Computed values

* cubic GaAs (gallium arsenide) [F-43m, no. 216], Te_As substitutional defect at a 30° Shockley partial with Ga core, Burgers vector 1/6⟨112⟩, line along ⟨110⟩, glide plane (111), core structure: glide set, with its core atoms paired along the line, one defect per 16.0 Å of line: DFT-r2SCAN distance from Te to its nearest atom (in the bulk, charge +1) 2.68 Å, Löwdin charge of Te (in the bulk, charge +1) 0.30 e